aqueous [CrF3(H2O)2]⁻, square pyramidal, quintet; B3LYP-D4/C-PCM with no outer waters; shortest bond distance d(Cr–F) 1.950 angstrom; longest Cr–F bond distance 1.956 angstrom; shortest Cr–O(aqua) bond length 2.134 angstrom; maximum Cr–O distance to coordinated water 2.560 angstrom